PBEsol gives ReMoO₆ (space group P4mm, No. 99) a D(E) averaged from about 0.2 eV below to about 0.2 eV above E_F of 0.165 states/eV per atom.
PBE gives W4Mo (space group Fmmm) (-0.5% biaxial strain in the (100) plane) a D(E) averaged from about 0.2 eV below to about 0.2 eV above E_F of 0.499 states/eV per atom, a total energy per atom referenced to zero strain of 1.420 meV atom⁻¹ and an avg. in-plane stress (+ = tension) of -2.598 GPa.